Computed values

Formula; Symmetry; System; Method; Result
tetragonal PbNi6Ti; P4/mmm; on the lattice of TiNi6Ge; r2SCAN meta-GGA; "mean NN distance 2.455 Å; average Pb-site bond length (12 nearest neighbors) 2.562 Å"
tetragonal AlCuAg2; P4/mmm; on the lattice of Ni2CuAl; DFT (PBEsol); "mean NN distance 2.477 Å; average Ag-site bond length (12 nearest neighbors) 2.510 Å"
CsY2TlTe4; P-6m2; +2.4% biaxial strain in the (0001) plane, other dimensions held; HSE06 hybrid DFT; "mean NN distance 3.279 Å; shortest Tl–neighbor distance in the first coordination shell 3.570 Å; longest Tl bond length in the first coordination shell 3.570 Å"
rhombohedral ScIn2B2N5; R3m; on the lattice of In2GaB2N5; r2SCAN meta-GGA; "mean NN distance 1.776 Å; average Sc-site bond length (4 nearest neighbors) 1.997 Å"
monoclinic Sn2Cd3Se2Te3; C2/m; +1.5% biaxial strain in the (001) plane, other dimensions held; r2SCAN meta-GGA; "mean NN distance 2.866 Å; shortest Cd–neighbor distance in the first coordination shell 2.816 Å; longest Cd bond length in the first coordination shell 3.181 Å"
monoclinic In2Ge2O7; -; +1.5% shear strain between [001] and [010]; HSE06 hybrid DFT; "mean NN distance 1.810 Å; shortest Ge–neighbor distance in the first coordination shell 1.721 Å; longest Ge bond length in the first coordination shell 1.754 Å"
orthorhombic PdCd2Ba; Cmcm; on the lattice of BaMg2Pd; r2SCAN meta-GGA; "mean NN distance 2.927 Å; average Cd-site bond length (6 nearest neighbors) 2.983 Å"
beta1-Ni3Si; -; +2.4% shear strain between [110] and [001]; r2SCAN meta-GGA; "mean NN distance 2.429 Å; shortest Si–neighbor distance in the first coordination shell 2.429 Å; longest Si bond length in the first coordination shell 2.471 Å"
ordered PbS0.5Se0.5; -; two-dimensional (2D) nanosheet, -1.6% biaxial strain in its plane; DFT (PBEsol); "mean NN distance 2.732 Å; distance between the outermost atomic planes 2.818 Å; shortest S–neighbor distance in the first coordination shell 2.680 Å; longest S bond length in the first coordination shell 2.963 Å"
La2Y2In2O; I4/mmm; on the lattice of La2Sc2In2O; DFT (PBEsol); "mean NN distance 2.675 Å; average Y-site bond length (2 nearest neighbors) 2.248 Å"
monoclinic Sc2Ge2O7; C2/c; on the lattice of Al2Ge2O7; r2SCAN meta-GGA; "mean NN distance 1.766 Å; average Sc-site bond length (5 nearest neighbors) 2.009 Å"
monoclinic ordered Li0.5Na0.5BiS2; P2/m; on the lattice of LiNaBi2Se4; DFT (PBEsol); "mean NN distance 2.889 Å; average S-site bond length (6 nearest neighbors) 2.925 Å"
WSe2; P-6m2; +3.6% shear strain between [11-20] and [1-100]; r2SCAN+rVV10; "mean NN distance 2.520 Å; shortest Se–neighbor distance in the first coordination shell 2.520 Å; longest Se bond length in the first coordination shell 2.548 Å"
Ti4Co8Sn3Si; R-3m; on the lattice of Mn4Co8Sn3Si; DFT (PBEsol); "mean NN distance 2.442 Å; average Ti-site bond length (14 nearest neighbors) 2.688 Å"
ZnSnS; P21/m; on the lattice of HgSnS; DFT (PBEsol); "mean NN distance 2.535 Å; average Zn-site bond length (6 nearest neighbors) 3.029 Å"
orthorhombic AlZr3N; Cmcm; +3% uniaxial strain along [001], other dimensions held; r2SCAN meta-GGA; "mean NN distance 2.413 Å; shortest Zr–neighbor distance in the first coordination shell 2.261 Å; longest Zr bond length in the first coordination shell 2.365 Å"
cubic AuSb2; Fm-3m; on the lattice of AuAl2; DFT (PBEsol); "mean NN distance 2.598 Å; average Sb-site bond length (4 nearest neighbors) 2.598 Å"
PbFCl-type CaFCl; -; +2.4% biaxial strain in the (001) plane, other dimensions held; HSE06 hybrid DFT; "mean NN distance 2.597 Å; shortest Cl–neighbor distance in the first coordination shell 3.028 Å; longest Cl bond length in the first coordination shell 3.480 Å"
Ni7Cd; Fm-3m; on the lattice of Ni7Zn; DFT (PBEsol); "mean NN distance 2.466 Å; average Cd-site bond length (12 nearest neighbors) 2.466 Å"
cubic perovskite FeSrO3; -; spins 120° spiral; DFT (PBEsol); mean NN distance 2.055 Å
tetragonal Pd12Pt3Fe; P4/mmm; on the lattice of FePt3Ni12; DFT (PBEsol); "mean NN distance 2.503 Å; average Pd-site bond length (12 nearest neighbors) 2.526 Å"
hexagonal SnZnTi; P6_3/mmc; on the lattice of TiZnAl; r2SCAN meta-GGA; "mean NN distance 2.589 Å; average Sn-site bond length (3 nearest neighbors) 2.454 Å"
rhombohedral LuRbO2; R-3m; on the lattice of RbScO2; DFT (PBEsol); "mean NN distance 2.338 Å; average Lu-site bond length (6 nearest neighbors) 2.201 Å"
hexagonal AlAuTi; P6_3/mmc; +1.5% biaxial strain in the (10-10) plane, other dimensions held; r2SCAN meta-GGA; "mean NN distance 2.680 Å; shortest Al–neighbor distance in the first coordination shell 2.559 Å; longest Al bond length in the first coordination shell 2.965 Å"